DFT results

| Compound | System | Theory | Remark | Result |
|---|---|---|---|---|
| an isolated pair of neutral Al and Cs atoms | lowest electronic state found, classical scattering by the repulsive part of the potential, Cs striking Al at rest, by laboratory energy | scalar-relativistic r2SCAN | not checked against measurements | nuclear stopping cross section (at 593 eV) 763 eV Å²; nuclear stopping cross section (at 1778 eV) 1260 eV Å²; nuclear stopping cross section (at 5926 eV) 2070 eV Å²; nuclear stopping cross section (at 17777 eV) 2910 eV Å² |
| bare Mo(110) | surface Mo atom (bonded to 10 Mo, and to Cl of the adsorbate; level with the adsorbate-free surface's top heavy atom; one of 5 alike) beside the adsorbed product of the step SiCl4 → SiCl3* + Cl*, coverage 0.89 per nm² | r2SCAN+rVV10 | the product may have lower forms | shortest bond length Mo-Mo 2.64 Å; longest bond length Mo-Mo 3.14 Å; bond length Mo-Cl (to the adsorbate) 2.57 Å |